r²SCAN predicts that missing O atom with 2 F atoms added, near the boundary of amorphous HfO2 on amorphous In3GaZn2O8 (0.5 Å into the amorphous In3GaZn2O8 from interface 1) (remark: one site in one model; shallow levels aren't counted) has a stable charge across the gap of amorphous In3GaZn2O8 of 0.00 e. HSE06 gives Sn_In with added H near the a-Al2O3/a-In3GaZn2O8 interface (2.4 Å into the amorphous In3GaZn2O8 from interface 1) (remark: one site in one model; shallow levels aren't counted) a stable charge across the gap of amorphous In3GaZn2O8 of 2 e.